{"formula": "rhombohedral CaGe₂P₂", "sg": "R3̄m, no. 166", "xc": "r²SCAN+rVV10", "dNN(Ge–P) [Å]": 2.49, "dNN(Ca–P) [Å]": 2.90}
{"formula": "tetragonal ZrFe₄P₂", "sg": "P4₂/mnm, no. 136", "xc": "r2SCAN", "m(Zr) [Bohr magnetons]": -0.13, "m(Fe) [Bohr magnetons]": 2.47}
{"formula": "orthorhombic K₃NbSe₄", "sg": "Pnma, no. 62", "case": "Tm dopant on a K site, Wyckoff position 8d at (0.06, 0.55, 0.29)", "xc": "r²SCAN+rVV10 with HSE06 band edges", "remark": "further charges may be stable", "N_unpaired (excluding 4f, q = +2)": 0.00, "N_unpaired (excluding 4f, q = +1)": 1, "N_unpaired (excluding 4f, q = 0)": 0.00}
{"formula": "cubic Al₁₂Si(100) surface", "sg": "Im3̄, no. 204", "case": "4 Al termination above Al₄Si", "xc": "r2SCAN", "workfunction [eV]": 4.11}
{"formula": "orthorhombic Ag₂MgGeS₄(110) surface", "sg": "Pmn2₁, no. 31", "case": "Mg termination above S", "xc": "r2SCAN", "displacement of surface magnesium atoms away from the middle of the slab [Å]": -0.77}
{"formula": "monoclinic Y₃BiO₃", "sg": "C2/m, no. 12", "case": "O antisite on the Bi site", "xc": "DD-RSH-CAM", "(+/0) thermodynamic transition level above the valence band edge [eV]": 0.29, "(+/0) thermodynamic transition level below the conduction band edge [eV]": 0.49, "(0/-) thermodynamic transition level above the valence band edge [eV]": 0.56, "(0/-) thermodynamic transition level below the conduction band edge [eV]": 0.22}
{"formula": "α-GaPO4", "sg": "P3121", "case": "Mg on Ga's site", "xc": "r²SCAN with HSE06 band edges", "remark": "further charges may be stable", "(0/-) thermodynamic transition level above the valence band edge [eV]": 2.24, "(0/-) thermodynamic transition level below the conduction band edge [eV]": 4.44}
{"formula": "cubic BN", "case": "C dopant on a B site neighboring a C dopant on a N site", "xc": "r2SCAN", "pair binding energy for (C_B-C_N)• from C_B• + C_N× (positive if bound) [eV]": 1.31, "pair binding energy for (C_B-C_N)× from C_B• + C_N′ (positive if bound) [eV]": 2.05}
{"formula": "PoO2", "sg": "Fm-3m", "case": "Po vacancy, in the growth that favours it most", "xc": "r²SCAN with HSE06 band edges", "formation energy with the Fermi level at midgap [eV]": 2.07}
{"formula": "BaN2", "sg": "C2/c", "case": "(110) surface, ending in N over N", "xc": "r2SCAN", "workfunction [eV]": 2.61}
{"formula": "α-Ta₅Si₃", "case": "isolated Mo impurity", "xc": "r2SCAN", "remark": "it replaces Ta; with a chemical potential of -0.94 eV for the replaced atom", "heat of solution ΔH_sol from the pure element [eV]": -0.46}
{"formula": "Cu2BeGeTe4", "sg": "I-4", "case": "(103) surface, ending in Te over Cu, Te and Ge, from the bulk band edges", "xc": "HSE06", "valence band maximum below the vacuum level [eV]": 5.32}
{"formula": "Co₁₋ₓPtₓ (x = 0.508)", "sg": "Fm3̄m, no. 225", "case": "randomly mixed alloy", "xc": "r2SCAN", "volume [Å^3/atom]": 13.4}
{"formula": "orthorhombic Mg₂InSbN₄", "sg": "Pmn2₁, no. 31", "xc": "r2SCAN", "volume [Å^3/atom]": 13.9}
{"formula": "orthorhombic MgTa₂O₆", "sg": "Pbcn, no. 60", "case": "F dopant on an O site, defect on 8d at 0.08, 0.12, 0.59, under the growth conditions where it forms most easily", "xc": "r²SCAN with HSE06 band edges", "defect formation energy ΔHD,q (q = +1, EF = EV) [eV]": -3.70, "defect formation energy ΔHD,q (q = 0, EF = EV) [eV]": 0.65, "defect formation energy ΔHD,q (q = -1, EF = EV) [eV]": 5.78}
{"formula": "monoclinic BaCuSi₂P₃", "sg": "P2₁/m, no. 11", "case": "missing Si atom, growth conditions most conducive to defect formation", "xc": "r²SCAN with HSE06 band edges", "remark": "further charges may be stable", "defect formation energy ΔHD,q (q = +2, EF = EV) [eV]": 1.29, "defect formation energy ΔHD,q (q = +1, EF = EV) [eV]": 1.74, "defect formation energy ΔHD,q (q = 0, EF = EV) [eV]": 1.89, "defect formation energy ΔHD,q (q = -1, EF = EV) [eV]": 3.43, "defect formation energy ΔHD,q (q = -2, EF = EV) [eV]": 4.51, "defect formation energy ΔHD,q (q = -3, EF = EV) [eV]": 5.81}
{"formula": "tetragonal Sr₂ZnO₂IBr", "sg": "I4mm, no. 107", "xc": "r²SCAN+rVV10", "calculated Eg (monolayer) [eV]": 2.24, "calculated smallest direct gap of the isolated layer [eV]": 3.75, "calculated monolayer bandgap with SOC [eV]": 2.24}
{"formula": "monoclinic LaTaO₄", "case": "Ta antisite on the La site", "xc": "r²SCAN with HSE06 band edges", "remark": "further charges may be stable", "ZPL energy for hole capture by the +1 charge state [eV]": 4.29, "E_rel (h⁺ capture at q = +1) [eV]": 0.88, "mean phonon energy ħω for hole capture at q = +1 [meV]": 72, "Huang–Rhys factor S (lower bound, hole capture, q = +1)": 12.2, "classical energy barrier for hole capture by multiphonon emission at charge +1 [eV]": 3.30, "peak photon energy emitted if hole capture by the +1 charge state is radiative [eV]": 3.41}
{"formula": "Sr2(CN2)Cl2", "sg": "C2/m", "case": "Cl vacancy", "xc": "r²SCAN with HSE06 band edges", "(+/0) thermodynamic transition level above the valence band edge [eV]": 3.69, "(+/0) thermodynamic transition level below the conduction band edge [eV]": 1.78, "(0/-) thermodynamic transition level above the valence band edge [eV]": 4.79, "(0/-) thermodynamic transition level below the conduction band edge [eV]": 0.68}
{"formula": "chalcopyrite AgInSe2", "sg": "I-42d", "case": "(110) surface, ending in AgInSe2 over AgInSe2", "xc": "r²SCAN+rVV10", "displacement of surface indium atoms away from the middle of the slab [Å]": -0.60, "displacement of surface silver atoms away from the middle of the slab [Å]": -0.67}
{"formula": "GaN", "case": "Tiᵢ migration, q = +3, unpaired electrons: 1", "xc": "RPA+ on HSE06's orbitals", "remark": "this method missed its lab check", "activation energy for migration in the (0 0 1) plane [eV]": 2.08}
{"formula": "Y2ZnSe4", "sg": "Fd-3m", "case": "Zn on Se's site, in the growth that favours it most", "xc": "r²SCAN+rVV10 with HSE06 band edges", "defect formation energy ΔHD,q (q = +2, EF = EV) [eV]": -0.16, "defect formation energy ΔHD,q (q = +1, EF = EV) [eV]": 0.84, "defect formation energy ΔHD,q (q = 0, EF = EV) [eV]": 1.89}
{"formula": "orthorhombic (H₃O)LiSO₄", "sg": "Pna2₁, no. 33", "case": "missing O atom, Wyck. 4a, frac. coords. 0.01 0.3 0.47, most defect-favoring growth limit", "xc": "r²SCAN with HSE06 band edges", "remark": "further charges may be stable", "defect formation energy ΔHD,q (q = +2, EF = EV) [eV]": -3.75, "defect formation energy ΔHD,q (q = 0, EF = EV) [eV]": 1.94}
{"formula": "triclinic K₂Ni(H₂P₂O₇)₂·2H₂O(001) surface", "sg": "P1̄, no. 2", "case": "O termination above H, O and HO", "xc": "r²SCAN+U", "displacement of surface oxygen atoms away from the middle of the slab [Å]": -0.02}
{"formula": "tetragonal AgCuIn₂Se₄(110) surface", "sg": "I4̄, no. 82", "case": "Se termination above AgIn, from the bulk band edges", "xc": "HSE06", "valence band maximum below the vacuum level [eV]": 5.77}
{"formula": "orthorhombic Cd₂ZnTe₂Se", "sg": "Cmc2₁, no. 36", "case": "Al dopant on a Zn site, growth conditions most conducive to defect formation", "xc": "r²SCAN+rVV10 with HSE06 band edges", "formation energy with the Fermi level at midgap [eV]": -0.11}
{"formula": "CaC2", "sg": "I4/mmm", "case": "(110) surface, ending in CaC2 over CaC2", "xc": "r2SCAN", "surface energy γ [J/m^2]": 0.46}
{"formula": "cubic Cu₆SnWS₈", "sg": "F4̄3m, no. 216", "xc": "r²SCAN with HSE06 band edges", "Fermi-level limit for hole doping measured upward from the top of the valence band [eV]": -0.16, "depth of the n-type pinning level below EC [eV]": -0.15}
{"formula": "hexagonal UCr₆P₄(112̄0) surface", "sg": "P6̄m2, no. 187", "case": "P termination above 2 Cr", "xc": "r2SCAN", "surface energy γ [J/m^2]": 1.84}
{"formula": "tetragonal MgZnSi₂P₄(101) surface", "sg": "I4̄, no. 82", "case": "a half-occupied layer of P termination above Mg, from the bulk band edges", "xc": "r2SCAN", "EA [eV]": 3.36}
{"formula": "tetragonal Sr₂MgMoO₆", "sg": "I4/m, no. 87", "case": "Sr antisite on the Mg site", "xc": "r²SCAN with HSE06 band edges", "(4+/+) thermodynamic transition level above the valence band edge [eV]": 0.86, "(4+/+) thermodynamic transition level below the conduction band edge [eV]": 2.68, "(+/0) thermodynamic transition level above the valence band edge [eV]": 0.99, "(+/0) thermodynamic transition level below the conduction band edge [eV]": 2.55}
{"formula": "Co2RhPt", "sg": "P4/mmm", "case": "(111) surface, ending in Co2RhPt over Co2RhPt", "xc": "r2SCAN", "surface energy γ [J/m^2]": 1.94}